DFT results

- BaZn2GeSi [No. 107]: r2SCAN V/N 21.0 Å³ per atom
- Mn4O3F5 [Imm2]: r2SCAN+U d ln μ/d ln V of the magnetic moment μ 0.21, bulk modulus 118 GPa
- Ag6ZnGa [No. 2]: r2SCAN ε′(633 nm) -19, absorptive part ε2 of the complex permittivity for 633 nm light 9.3
- Ca2NiRhO6 [C2/m]: r2SCAN+U shifted to the HSE06 gap index of refraction for b-polarized light (589 nm) 2.58, refractive index along the a axis at 589 nm 2.89, refractive index n for 589 nm light polarised normal to (001) 3.18
- CsZnInCl4 [No. 11]: r2SCAN+rVV10 bandgap pressure coefficient αP -134 meV/GPa, theoretical bandgap volume deformation potential αV 2.26 eV, theoretical rate of change of the minimum vertical gap with the natural logarithm of volume 2.44 eV, bulk modulus 16.9 GPa
- ZnNiGeO4 [No. 91]: r2SCAN+U B0 193 GPa
- BaPtAgSn2 [No. 129]: r2SCAN CIELAB lightness L* 80, colour parameter a* -3, b* 15, chroma C* 16
- InGa2Se4 [No. 111]: r2SCAN+rVV10 ε″ (interband, 3 eV) 3.3, ε″ (interband, 5 eV) 7.6